Calculated properties

crystal, space group, system, theory, net spin on all the O atoms [electrons], net spin on all the Sn atoms [electrons], net spin on all the V atoms [electrons]
rutile SnO2, P42/mnm, "vanadium (V, which isn't a vacancy) on Sn's site, charge 0, spin 1/2, about D2h symmetry", hybrid DFT (HSE06), -0.03, 0.03, 1.01